Computed values

With DFT-PBEsol, we obtain for a neutral Ti-on-Pt antisite (next to 3 Ge, 1 Si and 4 Ti) in Ti2Pt2GeSi (R3m) (24-atom cell, from the pure elements) a formation enthalpy of 4.67 eV.